{"compound": "Mg2Cu", "space_group": "No. 225", "system": "on the lattice of Mg2Ni", "method": "DFT (r2SCAN)", "remark": "without LO-TO splitting", "highest phonon wavenumber at q = 0 (without LO–TO splitting) [cm^-1]": 277}
{"compound": "Co2NiCu", "space_group": "No. 11", "method": "hybrid DFT (HSE06)", "magnetic moment per atom [μB per atom]": 1.22}
{"compound": "C4H12Si", "space_group": "No. 62", "system": "at 2 GPa", "method": "r2SCAN+D3(BJ)", "cell volume per atom [Å3/atom]": 7.8}
{"compound": "Hg2Sn2P3Sb", "space_group": "No. 5", "method": "DFT (PBEsol)", "cell volume per atom [Å3/atom]": 27.1}
{"compound": "MgBeSe2", "space_group": "No. 122", "method": "PET-OMat-S (machine-learned potential)", "second-order elastic constant C44 [GPa]": 38.26, "Poisson's ratio νH in the Hill approximation": 0.288, "longitudinal wave velocity of the polycrystalline aggregate [km s⁻¹]": 5.080, "transverse sound velocity vt of the polycrystalline aggregate [km s⁻¹]": 2.772, "Debye temperature from elastic constants [K]": 330.0}
{"compound": "BaSCl", "space_group": "No. 12", "method": "hybrid DFT (HSE06)", "cell volume per atom [Å3/atom]": 30.6}
{"compound": "Y3PdZn2", "space_group": "P4/mmm", "method": "WC", "calculated energy gap [eV]": 0.00}
{"compound": "MgAg2GeSe4", "space_group": "No. 5", "method": "DFT (PBEsol)", "cell volume per atom [Å3/atom]": 25.2}
{"compound": "Pt2SiSn", "space_group": "Fdd2", "method": "hybrid DFT (HSE06)", "calculated energy gap [eV]": 0.00}
{"compound": "Hf2Ta3Al6", "space_group": "No. 65", "method": "DFT (PBEsol)", "cell volume per atom [Å3/atom]": 16.9}
{"compound": "FeZnSn2O6", "space_group": "R3", "method": "DFT (PBEsol)", "formation energy [eV/atom]": -1.46}
{"compound": "Ag2InF5", "space_group": "No. 63", "method": "DFT-LDA", "remark": "doubtful: it includes the strain energy of another functional's geometry", "formation energy [eV/atom]": -1.83}
{"compound": "LiZnCdGaSe4", "space_group": "No. 82", "system": "+1.5% biaxial strain in the (110) plane", "method": "hybrid DFT (HSE06)", "calculated Eg^dir [eV]": 2.396, "directional harmonic mean hole mass ⟨1/mh*⟩⁻¹ [m_0]": 0.421, "E_strained − E_unstrained [meV/atom]": 2.843, "average in-plane normal stress (+ tensile, − compressive) [GPa]": 1.218}
{"compound": "La2YAg", "space_group": "No. 139", "method": "PET-OMat-S (machine-learned potential)", "softest optical mode frequency at q = 0 (negative if unstable) [cm^-1]": 53.36}
{"compound": "PbGeSi4N8", "space_group": "I-4", "method": "DFT (PBEsol)", "remark": "doubtful: two programs disagree under PBEsol", "formation energy [eV/atom]": -0.52}
{"compound": "MgZr4N5", "space_group": "No. 71", "system": "+3% biaxial strain in the (001) plane, other dimensions held", "method": "DFT (PBEsol)", "mean density of states in a window of roughly ±0.2 eV centred on EF [states/eV per atom]": 0.263, "E_strained − E_unstrained [meV/atom]": 36.33, "average in-plane normal stress (+ tensile, − compressive) [GPa]": 15.69}